DFT results

1. KLiZnTe₂ in No. 12: HSE06 theoretical band gap 2.38 eV
2. Ba₃LaO₄ in No. 12: HISS theoretical band gap 0.00 eV
3. Fe₃Pt(0001) surface in No. 166, t_film = 4.3 Å: HSE06 theoretical band gap 0.00 eV
4. FeAuSb₄ in No. 10: PBEsol+DMFT theoretical band gap 0.00 eV